Simulation summary

CCSD(T)//PBE0-D3(BJ) run on gas-phase reaction WCl6 + NH3 → WCl5(NH2) + HCl (remark: not checked against measurements) finished: reaction enthalpy at 298 K = -11.1 kJ/mol
PW6B95-D3(BJ)//ωB97X-D3(BJ) run on gas-phase reaction HfCp2Cl2 + Si(OH)(CH3)(OSiH3)2 → Hf(OSi(CH3)(OSiH3)2)CpCl2 + CpH, second reactant: a molecular model of a silanol beside a methyl; surface modeled: a low-k organosilicate (remark: not checked against measurements) finished: reaction enthalpy at 298 K = -19.2 kJ/mol
CCSD(T)//PBE0-D3(BJ) run on gas-phase reaction InH2(NH2) → InH + NH3 (remark: not checked against measurements) finished: reaction enthalpy at 298 K = 13.0 kJ/mol
r2SCAN-D4//PBE0-D3(BJ) run on gas-phase reaction GaCl2(OtBu) → GaCl2(OH) + Me2C=CH2 (remark: not checked against measurements) finished: reaction enthalpy at 298 K = 63.9 kJ/mol
ωB97M(2)//PBE0-D3(BJ) run on the gas-phase reaction TiCl3(StBu) → TiCl3(SH) + Me2C=CH2 (remark: not checked against measurements) finished: reaction enthalpy at 298 K = 89.5 kJ/mol
r2SCAN-D4//PBE0-D3(BJ) run on gas-phase reaction Al(C2H5)2(acac) → Al(C2H5)2 + acac, acac: acetylacetonate (remark: not checked against measurements) finished: reaction enthalpy at 298 K = 564.3 kJ/mol
ωB97M-V//ωB97X-D3(BJ) run on protonolysis reaction AlF3(g) + H2O2(g) → Al(OOH)F2(g) + HF(g) finished: reaction enthalpy at 298 K = 25.2 kJ/mol, Gibbs energy of reaction at 100 °C and 1 bar = 29.8 kJ/mol, Gibbs energy of reaction at 200 °C and 1 bar = 30.8 kJ/mol, Gibbs energy of reaction at 300 °C and 1 bar = 31.6 kJ/mol, Gibbs energy of reaction at 400 °C and 1 bar = 32.3 kJ/mol
r2SCAN-D4//PBE0-D3(BJ) run on gas-phase reaction Hf(N(CH3)2)4 → HfH(N(CH3)2)3 + CH3NCH2 (remark: not checked against measurements) finished: reaction enthalpy at 298 K = 192.2 kJ/mol
PBE0-D3(BJ)//ωB97X-D3(BJ) run on gas-phase protolysis Ru(C2H5)Cp(CO)2 + HCl → RuCpCl(CO)2 + C2H6 (remark: the same calculation in ωB97M-V missed its lab check on transition metals' reaction enthalpies) finished: reaction enthalpy at 298 K = -91.9 kJ/mol
PBE0-D3(BJ) run on gas-phase reaction NbF5 + H2 → NbHF4 + HF (remark: not checked against measurements) finished: reaction enthalpy at 298 K = 146.6 kJ/mol, reaction entropy at 298 K and 1 bar = 33 J/(mol K)
ωB97M(2)//PBE0-D3(BJ) run on gas-phase reaction Cu(dmap)2 → Cu(dmap) + dmap, dmap: 1-dimethylamino-2-propoxide (remark: not checked against measurements) finished: reaction enthalpy at 298 K = 349.2 kJ/mol
ωB97M-V//PBE0-D3(BJ) run on gas-phase reaction Al(NEtMe)3 → Al(NHMe)(NEtMe)2 + C2H4 (remark: not checked against measurements) finished: reaction enthalpy at 298 K = 76.3 kJ/mol, Gibbs energy of reaction at 298 K and 1 bar = 25 kJ/mol, Gibbs energy of reaction at 500 K and 1 bar = -11 kJ/mol, Gibbs energy of reaction at 700 K and 1 bar = -47 kJ/mol
PBE0-D3(BJ) run on gas-phase reaction PdCp(allyl) + H2 → PdCpH + propene (remark: not checked against measurements) finished: reaction enthalpy at 298 K = 119.3 kJ/mol, reaction entropy at 298 K and 1 bar = 75 J/(mol K)
PW6B95-D3(BJ)//ωB97X-D3(BJ) run on gas-phase ligand exchange between TaBr5 and SiCl4 to form TaBr4Cl and SiBrCl3 (remark: not checked against measurements) finished: reaction enthalpy at 298 K = 5.1 kJ/mol
r2SCAN-D4//PBE0-D3(BJ) run on the gas-phase reaction Ga(NEt2)3 + NH3 → Ga(NH2)(NEt2)2 + HNEt2 (remark: not checked against measurements) finished: reaction enthalpy at 298 K = -4.0 kJ/mol
r2SCAN-D4//ωB97X-D3(BJ) run on the gas-phase reaction Al(CH3CH(CH3)O)(CH3)2 + Si(OH)(OSiH3)3 → Al(OSi(OSiH3)3)(CH3CH(CH3)O)(CH3) + CH4, second reactant: a molecular model of a lone silanol; surface modeled: silica (remark: not checked against measurements; the new group bends back onto the metal, which a surface may not allow) finished: reaction enthalpy at 298 K = -185.5 kJ/mol
PBE0-D3(BJ) run on the gas-phase reaction BiH2(nPr) → BiH + C3H8 (remark: not checked against measurements; spin-orbit coupling is treated only roughly) finished: reaction enthalpy at 298 K = -18.8 kJ/mol, reaction entropy at 298 K and 1 bar = 128 J/(mol K)
rev-vdW-DF2//PBE0-D3(BJ) run on gas-phase reaction CH3CHCHCCH → CH2CCHCCH + H2 (remark: not checked against measurements) finished: reaction enthalpy at 298 K = 165.5 kJ/mol
PBE0-D3(BJ) run on gas-phase reaction SiH3(iPr) → SiH2 + C3H8 finished: reaction enthalpy at 298 K = 229.7 kJ/mol, reaction entropy at 298 K and 1 bar = 149 J/(mol K)
CCSD(T)//ωB97X-D3(BJ) run on the gas-phase ligand exchange RhCp(CO)2 + AlH3 → RhH(CO)2 + AlH2Cp (remark: not checked against measurements) finished: reaction enthalpy at 298 K = 116.7 kJ/mol
CCSD(T)//PBE0-D3(BJ) run on gas-phase reaction Al(dmap)Cl2 → Al(CH3N(CH2)CH3)Cl2 + CH3CHO, dmap: 1-dimethylamino-2-propoxide (remark: not checked against measurements) finished: reaction enthalpy at 298 K = 276.7 kJ/mol
PBE0-D3(BJ)//ωB97X-D3(BJ) run on gas-phase reaction between ScCl3 and SiF2 yielding the insertion product Sc(SiClF2)Cl2 (remark: the same calculation in ωB97M-V missed its lab check on transition metals' reaction enthalpies; the bond is only partly broken in the product) finished: reaction enthalpy at 298 K = -85.4 kJ/mol
r2SCAN-D4//PBE0-D3(BJ) run on the gas-phase reaction AlHMe2 + NH3 → AlHMe(NH2) + CH4 (remark: not checked against measurements) finished: reaction enthalpy at 298 K = -104.2 kJ/mol
RPBE//PBE0-D3(BJ) run on gas-phase reaction Al(CH3CH(CH2)CH3)2(N(CH3)2) → Al(CH3CH(CH2)CH3)(N(CH3)2) + CH3CH(CH2)CH3 (remark: not checked against measurements) finished: reaction enthalpy at 298 K = 262.9 kJ/mol